transition-state theory on optB88-vdW//r2SCAN+rVV10 gives bis(tert-butylimido)bis(dimethylamido)molybdenum adsorbed on a full inhibitor layer of trimethoxy(propyl)silane (bound by Si(nPr)(OMe)3 + H* → SiC5H13O2* + CH4O; 2.8 per nm²) on a-SiO<sub>2</sub> slab with 4.1 surface OH per nm² (cell footprint 1.45 nm², gas pressure set to 10 Pa) (remark: not checked against measurements; one patch of a glass that a learned potential made; the slab has a lower form; with estimated vibrations) a log10 of the equilibrium fractional coverage by the intact molecule, ignoring reactions (250 °C) of -5.9.
transition-state theory on ωB97M-V//r2SCAN+rVV10 gives Hf(NO3)4 adsorbed on a full inhibitor layer of acetylacetone (enol) (bound by Hacac + NH2* → C5H7O2* + NH3; 3.4 per nm²), less one molecule per cell, on amorphous Si<sub>3</sub>N<sub>4</sub> surface with 4.3 NH<sub>2</sub> nm⁻² and 4.3 NH nm⁻² (cell footprint 1.16 nm², gas pressure set to 10 Pa) (remark: not checked against measurements; one patch of a glass that a learned potential made; the slab has a lower form; with estimated vibrations) a log10 of the equilibrium fractional coverage by the intact molecule, ignoring reactions (250 °C) of -1.2.